Computed values

compound	symmetry	system	functional	remark	result
P42/nmc-phase HfO2 (tetragonal)	-	lattice-matched to the polar phase's (001) plane under -2% biaxial strain, in its own preferred orientation by energy	r2SCAN+rVV10	-	cell volume per cation 32.76 Å3; average in-plane stress (positive = tensile, negative = compressive) -3.0 GPa
solid Ga2(C7H8NO)2(Me)4 (C7H8NO has SMILES CC([O-])c1ccccn1)	-	molecular solid crystallizing in P2/c, primitive cell containing 2 formula units	rev-vdW-DF2	-	crystal density 1.521 g/cc; unit cell dimension along the unique axis 8.522 Å
a-WO3 surface (4.1 OH nm⁻²) representing the native oxide of tungsten	-	reaction O-H* + MoO2Cl2 → O-MoO2Cl* + HCl at a full inhibitor layer of (dimethylamino)trimethylsilane (bound by SiMe3(NMe2) + H* → SiC3H9* + C2H7N; 2.7 per nm²), 1.46 nm² supercell, gas pressure 10 Pa	transition-state theory on ωB97M-V//r2SCAN+rVV10	not checked against measurements; from a constrained structure, not a true saddle; one patch of a glass that a learned potential made; the products lie above the transition state; with estimated vibrations	Arrhenius activation energy of the reaction from the adsorbed state at 400 °C 1.25 eV; log10[k(400 °C)/s⁻¹] for the adsorbed precursor state reacting 2.4; log10 of the reaction probability at 400 °C -11.8
amorphous Al2O3	-	one Ne atom, at one cell's bottleneck, in a ring of 5 Al and 5 O atoms, centred 1.81 Å from the nearest atom of the undisturbed glass, closest contact Ne to Al 2.17 Å, at the transition state	r2SCAN+rVV10	a learned potential made the glass; bonds of the glass change	guest harm. vib. freq. (highest, glass fixed) 450 cm-1; 2nd largest harmonic wavenumber of the guest species with the host immobilized 350 cm-1
B2H6/Mo(110), clean surface	-	coverage 0.89 per nm², reacted: split into B2H5 (on Mo) and H (on Mo), 2 B-H bonds opened	vdW-DF2	the same calculation in r2SCAN+rVV10 missed its lab check	adsorption energy with surface reaction, referenced to the gas-phase molecule (exothermic negative) -2.00 eV
gaseous Bi(NMe2)	-	name: (dimethylamido)bismuth	ωB97M-V//ωB97X-D3(BJ)	not checked against measurements; a ground state's spin is unsure	adiabatic IP 6.89 eV; VEA 0.96 eV; electron affinity (adiabatic) 1.12 eV
amorphous indium zinc oxide with an atomic In:Zn ratio of 1:1	-	In atom (neighbours O at 2.04, 2.05, 2.06 and 2.20 Å; nearest metal In at 3.05 Å; 2.26 Å from the defect) at an O vacancy (charge +1; the missing O was bonded to 4 In; nearest metals In at 2.1 Å, In at 2.3 Å, In at 2.4 Å, In at 2.4 Å and Zn at 3.3 Å)	r2SCAN	not checked against measurements; a learned potential made the glass; it may ionize in a larger cell; this method's Ga and In couplings were 30 to 70% too small in two measured radicals; the isotropic part lacks core polarization; this form is never the stable one in HSE06	¹¹⁵In isotropic hyperfine coupling constant 563 MHz; principal hyperfine parameter Aii of ¹¹⁵In (smallest in magnitude) 541 MHz; ¹¹⁵In A-tensor principal value (middle by absolute value) 543 MHz; ¹¹⁵In HFCC (largest-magnitude principal component) 605 MHz
regular Ga atom (as a self-trapping site) near the interface of amorphous SiO2 on amorphous InGaZnO4 (model 2)	-	6.1 Å into the amorphous InGaZnO4 from interface 2, at a site bonded to 4 O, Fermi level at the VBM of amorphous InGaZnO4	HSE06	one site in one model; not checked against measurements	formation energy referenced to the neutral as-built site, charge state 0 0.00 eV
the aqueous cleavage of the Ge-N bond of Ge(OH)3-NH2 (a cluster model of the oxidised surface of a nitride of Ge) by water	-	3 further explicit waters, in pure water, associative path	B3LYP-D4/C-PCM	this method missed its lab check	Gibbs free energy at 25 °C of the upper point relative to the lower point (points taken from the ωB97M-V barrier) 36.7 kJ/mol
Al-substituted rutile TiO2 (8-f.u. supercell, 2 Al_Ti, 1 oxygen vacancy)	-	lowest-energy config. found, (001) film, ε_biaxial = 0%, SG Cm	HSE06 on r2SCAN+rVV10 geometries	not checked against measurements	calculated electronic band gap 3.80 eV
NiAs-type PdSb	-	r2SCAN-relaxed structure	r2SCAN + Boltzmann transport with a constant mean free path	this method missed its lab check	Hall carrier concentration nH at 295 K (from the magnitude of the mean RH) 6.55 ×10²² cm⁻³; 295 K Hall mobility per nm of MFP 0.927 cm² V⁻¹ s⁻¹
SiOCH, modeled as methylated amorphous SiO2 with 2.8 Si-CH3 and 1.4 OH per nm²	-	reaction C4H12NSi* + H2O → C4H13NOSi + H* at a full inhibitor layer of bis(dimethylamino)dimethylsilane (bound by SiMe2(NMe2)2 + H* → SiC4H12N* + C2H7N; 0.7 per nm²), 1.45 nm² supercell, gas pressure 10 Pa	transition-state theory on r2SCAN+rVV10	this method missed its lab check on layers' densities and losses; one patch of a glass that a learned potential made; the slab may have a lower form	log10 of the site-normalised net rate (s⁻¹) at 150 °C, parallel reactions not considered -15.9; log10 of the site-normalised net rate (s⁻¹) at 250 °C, parallel reactions not considered -12.9; log10 of the site-normalised net rate (s⁻¹) at 350 °C, parallel reactions not considered -10.8; log10 of the site-normalised net rate (s⁻¹) at 450 °C, parallel reactions not considered -9.3
lone Ta adatom on pristine Si(100) (asymmetric dimers, p(2×2) periodicity)	-	-	HSE06+D3(BJ)//r2SCAN+rVV10	the same calculation in r2SCAN+rVV10 missed its lab check on metal adatoms; D3's coefficients switch near this geometry	atomic adsorption energy with respect to the isolated atom (negative means binding) -6.429 eV
Be-doped, O-deficient tetragonal HfO2 (P42/nmc) with Be on 3.12% of cation sites and compensating vacancies on 1.56% of O sites	-	epitaxial constraint: polar phase (001), biaxial strain -2%, orientation of lowest energy for this phase, 1 SQS, Hf31BeO63	LDA	not checked against measurements; the tetragonal cell is distorted, and is tetragonal only on average	mean electronic dielectric constant 5.11
Al(CH3)3(ads) → Al(CH3)2(ads) + CH3(ads) on NiAl(110) (Al/Ni termination, Al precoverage 12.8 nm⁻²)	-	in-plane cell area 0.94 nm²	RPBE//rev-vdW-DF2	no saddle, as the path falls straight to the products; a reactant or product has no intact minimum	barrier along the proposed path, relative to the gas-phase reactant -0.33 eV
wurtzite AlN:O with 12.5% anion-site substitution and 4.17% of cation sites vacant for charge compensation	-	unstrained Al46N42O6 supercell	r2SCAN	the same calculation in r2SCAN+rVV10 missed its lab check	square of the thickness-mode electromechanical coupling factor kt 6.2 %
hexagonal Rh3YB2	P6/mmm	r2SCAN-relaxed structure	HSE06 + Boltzmann transport with a constant mean free path	the same calculation in r2SCAN missed its lab check; so anisotropic that a polycrystal's value can lie far from the mean	Hall carrier concentration nH at 295 K (from the magnitude of the mean RH) 1.78 ×10²² cm⁻³; 295 K Hall mobility per nm of MFP 2.83 cm² V⁻¹ s⁻¹
Ge-Sn oxidation reaction of GeF3-SnH3 (a molecular model of GeSn) with aqueous peroxyacetic acid	-	1 M etchant, +3 explicit H2O, multi-step oxidation	ωB97M-V/SMD//B3LYP-D4	this method missed its lab check	electronic energy of the fourth transition state relative to the separated reactants (Sn-O forms and Sn-O breaks) -34.0 kJ/mol; electronic energy of the fourth intermediate relative to the separated reactants (with the bond broken and nothing in its place) -45.8 kJ/mol; electronic energy of the fifth transition state relative to the separated reactants (Ge-O forms and O-O breaks) 36.8 kJ/mol; electronic energy of the exit-channel complex relative to the separated-reactant asymptote -442.3 kJ/mol
neutral complex [Ba(C6H4O2)(H2O)8] in water	-	distorted bicapped square antiprismatic, singlet, ligand bound by 2 phenolic O; ligand, in any protonation state: catecholate	ωB97M-V/SMD//B3LYP-D4 with no outer waters	-	highest Wiberg bond order from Ba to the ligand's phenolic O 0.03; greatest Ba–Ow Wiberg index among the water ligands 0.04
fluorinated β-Ga2O3(010), with 11.6 F per nm²	-	ligand transfer F* + Al(CH3)3 → CH3* + AlF(CH3)2, which hands CH3 to a top Ga atom (originally bonded to 3 F and 2 O), 1.37 nm² cell	ωB97M-V//r2SCAN+rVV10	r2SCAN+rVV10 missed its lab check on barriers; the saddle may be that of another motion; the surface is metastable, as it has a lower form	transition-state energy relative to the separated reactants -2.14 eV; transition-state energy relative to the adsorbed products 0.71 eV; highest overall barrier between any state and a later state, with the desorption step counted 1.73 eV
elementary step CH2C(C)CH* → CH2CC* + CH* over Ru(0001) in the presence of 3.9 preadsorbed CN species per nm²	-	in-plane cell area 1.02 nm²	harmonic transition-state theory on rev-vdW-DF2	this method missed its lab check on clean surfaces' barriers	log10 of the forward rate constant in s⁻¹ at 200 °C 6.4; log10 of the forward rate constant in s⁻¹ at 300 °C 7.7; log10 of the forward rate constant in s⁻¹ at 400 °C 8.6
gas-phase ion-pair formation e⁻ + HfCl3(NHMe) → HfCl3⁻ + NHMe⁺ (rearranged) + e⁻	-	-	CCSD(T)//ωB97X-D3(BJ)	not checked against measurements	thermodynamic threshold energy at 0 K 8.94 eV
uncovered (0001) face of cobalt	-	surface Co atom (bonded to 9 Co, and to Al of the adsorbate; level with the adsorbate-free surface's top heavy atom; one of 3 alike) beside reacted AlCl3 (split into AlCl (on Co) and 2 × Cl (on Co)), at a coverage of 1.19/nm²	PBEsol ΔSCF on r2SCAN+rVV10 geometries	its lab check passed, but had no case like this; its calibration, in a metal, may not carry over; other products may be lower; about the mean of a spin-split line	Co 2p3/2 core-level binding energy relative to EF (calibrated against one experimental peak) 778.22 eV
a-Si3N4 with 4.3 NH2/nm² and 4.3 NH/nm²	-	tricarbonyl(trimethylenemethane)ruthenium adsorbed on a full inhibitor layer of butylamine (bound by BuNH2 → C4H11N*; 1.7 per nm²), 1.16 nm² supercell, gas pressure 10 Pa	transition-state theory on rev-vdW-DF2//r2SCAN+rVV10	not checked against measurements; one patch of a glass that a learned potential made; the reference layer relaxed to a lower form; the slab has a lower form; with estimated vibrations	log10 of the equilibrium fractional coverage by the intact molecule at 250 °C, ignoring reactions -8.0
gas-phase reaction V(SiH3)Cl3 → VCl3 + SiH3	-	-	PBE0-D3(BJ)	not checked against measurements	bond dissociation enthalpy at 298 K 131.8 kJ/mol; reaction entropy ΔSr (298 K, 1 bar) 150 J/(mol K)
wurtzite AlN with B on 8.33% of the cation sites	-	(0001) film at +1% biaxial strain, one quasi-random Al44B4N48 cell, uniform polarization reversal through the layered hexagonal structure	r2SCAN	the same calculation in r2SCAN+rVV10 missed its lab check; real films switch at far lower fields	Ec,int from the path's maximum slope, forward direction 32.5 MV/cm; Ec (intrinsic, max. path slope, backward) 32.5 MV/cm
homogeneous gas reaction in which RhCl(CO)2 oxidatively adds N2H4 to afford Rh(NH2)2Cl(CO)2	-	-	transition-state theory with Eckart tunneling on CCSD(T)//ωB97X-D3(BJ)	the same calculation in ωB97M-V missed its lab check on rates; spin-contaminated; may be far slower at low pressure; the pair may be trapped as a complex; its basis overbinds saddles with such heavy atoms, so the barrier is probably too low	log₁₀ of the rate coefficient in cm³ molecule⁻¹ s⁻¹ at 100 °C in the high-pressure limit -19.8; log₁₀ of the rate coefficient in cm³ molecule⁻¹ s⁻¹ at 200 °C in the high-pressure limit -18.7; log₁₀ of the rate coefficient in cm³ molecule⁻¹ s⁻¹ at 300 °C in the high-pressure limit -17.9; log₁₀ of the rate coefficient in cm³ molecule⁻¹ s⁻¹ at 400 °C in the high-pressure limit -17.3
zinc-blende ZnS	-	Sb_S, using elemental reference phases for the atomic chemical potentials	HSE06	not checked against measurements	E_form at the VBM (q = -1) 5.31 eV
Ir(111)-(2×2)-O (θ = 1/4, fcc sites)	-	C atom (bonded to 3 H and C) of intact adsorbed acetic acid, at a coverage of 0.98/nm²	RPBE ΔSCF on r2SCAN+rVV10 geometries	not checked against measurements; at best metastable, as a reacted form is lower; the hole is probably overscreened in this small cell	C 1s core-electron binding energy shift (ΔCEBE) from C attached to 3 H and another C in an isolated AcOH molecule, with the adsorbate-free slab's work function added -0.46 eV
α-AlF3(01-12) at its fivefold site	-	reaction Al(N2H4)* + 3 F* → Al vacancy + AlF3(N2H4)(g) at a top Al atom (originally bonded to 5 F), 1.92 nm² cell	rev-vdW-DF2//r2SCAN+rVV10	not checked against measurements	etch product desorption energy 5.37 eV
the gas-phase reaction Al(CH3)ClI → AlI + CH3Cl	-	-	r2SCAN-D4//PBE0-D3(BJ)	the same calculation in ωB97M-V missed its lab check on main-group barriers; the program warned about an electronic state	activation enthalpy at 298 K (one step) 406.8 kJ/mol
bixbyite In2O3	Ia-3	Bi_In, 24d site, 6-fold O coordination, mean distance 2.19 Å	r2SCAN with HSE06 band edges	spin-orbit coupling matters here, and is left out; the host's gap may be too narrow	(1+/2+) CTL above the VBM 1.57 eV; (1+/2+) CTL below the CBM 1.04 eV; (0/1+) CTL above the VBM 1.85 eV; (0/1+) CTL below the CBM 0.75 eV